Calculated properties

Y2MoCoSi2C (Cm)
functional: r2SCAN
CIE L*: 74
a* coordinate in CIELAB color space: 1
CIE 1976 b* coordinate: 0.00
C*ab: 1

Nb3SeS3 (P6_3/m)
functional: r2SCAN
CIE L*: 71
a* coordinate in CIELAB color space: -4
CIE 1976 b* coordinate: 1
C*ab: 4